DFT results

Within LDA, rhombohedral La2FeAl3 [R-3m] (remark: doubtful: it includes the strain energy of another functional's geometry) is found to have an energy of formation of -0.3 eV per atom.

Within PBEsol, tetragonal Co9PtNi2 [P4/mmm] is found to have an energy of formation of 0.0 eV per atom.

trigonal Sb2STe2 [P3m1] was studied in PET-MAD-S 1.6+D3(BJ) (machine-learned potential), where its energy of formation equals -0.2 eV per atom.

Within RPBE, Si2GeO6 [C2] is found to have an energy of formation of -2.2 eV per atom.

trigonal Al2InGa3N3P3 [P31m] was studied in r2SCAN, where its energy of formation equals -0.6 eV per atom.

Zr2SnTiO8 [I-42m] was studied in r²SCAN+rVV10, where its energy of formation equals -3.1 eV per atom.

Within PET-OMat-S (machine-learned potential), cubic K2WAgBr6 [Fm-3m] is found to have an energy of formation of -1.0 eV per atom.

LuScO3 [I4/mcm] was studied in r2SCAN, where its energy of formation equals -3.6 eV per atom.

Within PBEsol, monoclinic In2GaSb3 [Cm] is found to have an energy of formation of -0.1 eV per atom.

tetragonal GeSb2Te4 [I-4m2] was studied in rev-vdW-DF2, where its energy of formation equals 0.0 eV per atom. Experiment gives GeSb2Te4 (layered tetradymite-like, R-3m) a formation enthalpy of -79.14 kJ/mol (298 K, silver-saturated, extrapolated from 455-505 K, EMF of galvanic cells).

sulvanite Cu3NbSe4 [P-43m] was studied in LDA, where its energy of formation equals -0.5 eV per atom.

Within PET-OMat-S (machine-learned potential), monoclinic GeHf2N4 [Pm] is found to have an energy of formation of -1.0 eV per atom.

hexagonal V3Pb [P6_3/mmc] was studied in PET-OMat-S (machine-learned potential), where its energy of formation equals 0.2 eV per atom.

rock-salt ZnO [Fm-3m] was studied in PBEsol, where its energy of formation equals -1.4 eV per atom. Experimentally, ZnO (zincite, P63mc) has a formation enthalpy of -348.3 kJ/mol (298 K).

Within r2SCAN, rhombohedral ordered Cd0.5Zn0.5SnO3 [R3] (remark: doubtful: it includes the strain energy of another functional's geometry) is found to have an energy of formation of -1.7 eV per atom.

NiInSn2 [P-6m2] was studied in r²SCAN+rVV10 (remark: doubtful: it includes the strain energy of another functional's geometry), where its energy of formation equals -0.1 eV per atom.

Within LDA, tetragonal AgF2 [P4_2/mnm] (remark: doubtful: it includes the strain energy of another functional's geometry) is found to have an energy of formation of -1.2 eV per atom. As measured, AgF2 (Pbca) has a formation enthalpy of -360 kJ/mol (298 K).

Within PBE, In3AlNSb3 [Pmm2] is found to have an energy of formation of 0.1 eV per atom.

Within PET-OMAD-S (machine-learned potential), tetragonal HfGa8 [I4/mmm] is found to have an energy of formation of -0.1 eV per atom.

ScPtCu4 [F-43m] was studied in PET-OMat-S (machine-learned potential), where its energy of formation equals -0.4 eV per atom.

WC-type NbN [P-6m2] was studied in PBE (remark: doubtful: it includes the strain energy of another functional's geometry), where its energy of formation equals -1.1 eV per atom. In experiments on NbN (phase not stated), the formation enthalpy is -56.2 kcal/mol (298 K).

trigonal Ga3P2As [P3m1] was studied in PBE, where its energy of formation equals -0.4 eV per atom.

Within PET-OMat-S (machine-learned potential), monoclinic MnCoSb6 [C2/m] is found to have an energy of formation of -0.1 eV per atom.

Within MACE-MPA-0 (machine-learned potential), orthorhombic Sn9Pb3O16 [C222] is found to have an energy of formation of -1.4 eV per atom.

Within PBE, tetragonal Cs2AuBiI6 [P4/mmm] is found to have an energy of formation of -0.9 eV per atom.

Ca3ZnCu2O6 [P2/m] was studied in PBE, where its energy of formation equals -1.8 eV per atom.

Within PBE, monoclinic ordered NbW0.5Mo0.5O4 [C2/m] is found to have an energy of formation of -2.2 eV per atom.

monoclinic MgBi2SnO6 [Cm] was studied in r²SCAN+rVV10 (remark: doubtful: it includes the strain energy of another functional's geometry), where its energy of formation equals -1.8 eV per atom.

tetragonal Fe2PdNi [P4/mmm] was studied in PBEsol, where its energy of formation equals 0.1 eV per atom.

Within SevenNet-l3i5 (machine-learned potential), IrCu7 [P4/mmm] is found to have an energy of formation of 0.1 eV per atom.

Within PBE, orthorhombic ordered Hf0.5Zr2.5Ti2Si3 [Amm2] is found to have an energy of formation of -0.9 eV per atom.

Within PET-OMat-S (machine-learned potential), tetragonal Mn2CuZn [P4/mmm] (remark: not the ground state) is found to have an energy of formation of 0.1 eV per atom.